Simulation summary

Compound  System  Functional  Remark  Eth (thermochemical, 0 K) [eV]
the gas-phase dissociative electron attachment e⁻ + CuMe → Cu + CH3⁻  -  PBE0-D3(BJ)//ωB97X-D3(BJ)  not checked against measurements  2.37
the gas-phase ion-pair formation e⁻ + Me2SO2 → CH3SO2⁻ + CH3⁺ + e⁻  parent molecule: dimethyl sulfone  PBE0-D3(BJ)//ωB97X-D3(BJ)  not checked against measurements  10.64
dissociative attachment process e + SFCl → Cl⁻ + SF in the gas phase  -  B2GP-PLYP-D3(BJ)//ωB97X-D3(BJ)  not checked against measurements  -0.84
gas-phase dissociative electron attachment e⁻ + InH2(OSiMe3) → InH(OSiMe3)⁻ + H  -  ωB97M-V//ωB97X-D3(BJ)  not checked against measurements  0.91
gas-phase dissociative ionization e⁻ + Te(NHMe)2 → Te(NHMe)⁺ + NHMe + 2 e⁻  -  r2SCAN-D4//ωB97X-D3(BJ)  not checked against measurements; a ground state's spin is unsure  9.53
PH⁺ + O + 2e⁻ channel in electron ionization of gaseous P(O)H  -  PBE0-D3(BJ)//ωB97X-D3(BJ)  not checked against measurements  15.82
dissociative attachment process e + TaFCl4 → Cl⁻ + TaFCl3 in the gas phase  -  r2SCAN-D4//ωB97X-D3(BJ)  not checked against measurements  0.41
the gas-phase ion-pair formation e⁻ + SiMeCl2 → SiCl2⁻ + CH3⁺ + e⁻  -  PBE0-D3(BJ)//ωB97X-D3(BJ)  not checked against measurements  10.86
gas-phase ion-pair formation e⁻ + BCl(OEt) → B(OEt)⁺ + Cl⁻ + e⁻  -  CCSD(T)//ωB97X-D3(BJ)  not checked against measurements  8.35
gas-phase dissociative electron attachment e⁻ + GeF4(NCMe) → GeF4⁻ + MeCN  NCMe: acetonitrile  r2SCAN-D4//ωB97X-D3(BJ)  not checked against measurements  -1.21
formation of the MoO(OH)2⁺/O⁻ ion pair in electron collisions with free MoO2(OH)2 molecules  -  r2SCAN-D4//ωB97X-D3(BJ)  not checked against measurements  13.13
formation of the GaI⁺/I⁻ ion pair in electron collisions with free GaI2 molecules  -  r2SCAN-D4//ωB97X-D3(BJ)  not checked against measurements  7.33
gas-phase dissociative electron attachment e⁻ + Si(OH)3(OMe) → Si(OH)2(OMe)⁻ + OH  -  PBE0-D3(BJ)//ωB97X-D3(BJ)  not checked against measurements  4.38
gas-phase dissociative electron attachment e⁻ + SnMe3(OH) → SnMe2(OH) + CH3⁻  -  CCSD(T)//ωB97X-D3(BJ)  not checked against measurements  2.91
SiH2F⁺ + I + 2e⁻ channel in electron ionization of gaseous SiH2FI  -  B2GP-PLYP-D3(BJ)//ωB97X-D3(BJ)  not checked against measurements  11.28
gas-phase dissociative ionization e⁻ + NiF(dmap) → NiF + dmap⁺ (rearranged) + 2 e⁻  dmap: 1-dimethylamino-2-propoxo  B2GP-PLYP-D3(BJ)//ωB97X-D3(BJ)  not checked against measurements  9.04
the gas-phase dissociative ionization e⁻ + WF5(SH) → WF5 + SH⁺ + 2 e⁻  -  PBE0-D3(BJ)//ωB97X-D3(BJ)  not checked against measurements  12.72
gas-phase dissociative electron attachment e⁻ + SnCl3(OPh) → SnCl2(OPh)⁻ + Cl  -  ωB97M-V//ωB97X-D3(BJ)  not checked against measurements  -0.55
Sn(OH)2⁺ + OH + 2e⁻ channel in electron ionization of gas-phase Sn(OH)3  -  CCSD(T)//ωB97X-D3(BJ)  not checked against measurements  11.34
gas-phase dissociative electron attachment e⁻ + GeH3(OMe) → GeH3 + OCH3⁻  -  PBE0-D3(BJ)//ωB97X-D3(BJ)  not checked against measurements  2.11
the gas-phase dissociative ionization e⁻ + NbH4 → NbH3 + H⁺ + 2 e⁻  -  r2SCAN-D4//ωB97X-D3(BJ)  not checked against measurements; a structure keeps a stray imaginary mode  16.30
gas-phase dissociative ionization e⁻ + Ge(OH)(acac) → Ge(OH) + acac⁺ (rearranged) + 2 e⁻  acac: acetylacetonato  PBE0-D3(BJ)//ωB97X-D3(BJ)  not checked against measurements  12.37
gas-phase dissociative electron attachment e⁻ + PO(OMe)2 → P(OMe)2 + O⁻  -  ωB97M-V//ωB97X-D3(BJ)  not checked against measurements  3.86
EI fragmentation V(SiH3)3 + e⁻ → [SiH3]⁺ + V(SiH3)2 + 2e⁻ (gas phase)  -  CCSD(T)//ωB97X-D3(BJ)  not checked against measurements; some of this molecule's thresholds have a large triples correction  9.86